Computed values

Formula & Space group & Method & Remark & Formation energy [eV/atom] \\
\hline
AuAgY$_2$Ba$_2$Se$_2$Te$_4$ & Amm2 & PET-OMAD-S (machine-learned potential) & - & -1.35 \\
InAl3N2P2 & P3m1 & LDA & doubtful: it includes the strain energy of another functional's geometry & -0.57 \\
yttrium orthovanadate & I4$_1$/amd & LDA & - & -3.37 \\
stannite Cu2ZnSiTe4 & I-42m & HSE & - & -0.31 \\
Al$_3$InP$_3$Sb & P3m1 & GGA-PBEsol & - & -0.32 \\
Sr$_3$BaTe$_4$ & Cmmm & PET-MAD-S 1.6 (machine-learned potential) & - & -2.09 \\
Mo6B2Ge & P312 & HSE & - & 0.24 \\
Hf$_2$GeN & P6$_3$/mmc & r²SCAN & - & -1.18 \\
Mo$_2$VHf$_2$ & R-3m & SCAN+rVV10 & - & 0.02 \\
Zn$_3$MgSe$_4$ & Pmm2 & HSE & doubtful: it includes the strain energy of another functional's geometry & -1.00 \\
VB$_4$ & Immm & r²SCAN & - & -0.32 \\
Ga$_3$LiSc$_2$ & P3m1 & r2SCAN+SOC & - & -0.55 \\
V$_2$TaN$_3$ & P6$_3$mc & SCAN & doubtful: it includes the strain energy of another functional's geometry & -0.94 \\
Sn$_2$SiGe$_5$ & Cm & LDA & - & 0.05 \\
InScY$_2$N$_4$ & Cmmm & SevenNet-l3i5 (machine-learned potential) & - & -1.24 \\
ZrYB$_4$ & Immm & vdW-DF-cx & doubtful: it includes the strain energy of another functional's geometry & -0.86 \\
Ga$_7$P$_2$As$_2$Sb$_3$ & R3m & r²SCAN & - & -0.31 \\
AlRuY & P-62m & WC & - & -0.55 \\
NbTaC$_2$ & Pmmn & r²SCAN & - & -0.72 \\
Al$_3$Ga$_4$P$_3$Sb$_4$ & R3m & N12 & doubtful: it includes the strain energy of another functional's geometry & -0.15 \\
Li$_2$NaSb & Fm-3m & vdW-DF-cx & - & -0.61 \\
LaRh2Zn4 & I4/mmm & r2SCAN+SOC & - & -0.42 \\
CdGe$_2$Sn$_3$Se$_6$ & C2/m & r²SCAN & - & -0.33 \\
GaAlCuAgTe$_4$ & I-4 & LDA & - & -0.26 \\